Computed values

Task: estimate the r2SCAN+rVV10 result for W2RhAl5 (P4/mmm, #123).
Answer: electronic DOS in a window of about ±0.2 eV centered on the Fermi energy 0.595 states/eV per atom

Q: What does DFT-PBEsol give for Mo2IrCu (Pmm2, #25)?
A: The electronic DOS in a window of about ±0.2 eV centered on the Fermi energy is 0.684 states/eV per atom, the mean Fermi speed is 3.934 10⁵ m/s, the GH is 119.1 GPa, the VRH-averaged elastic modulus E is 313.6 GPa, the intraband plasma frequency ωp (isotropic average) is 5.160 eV and the (ρλ)_avg over directions is 8.991 10⁻¹⁶ Ω m².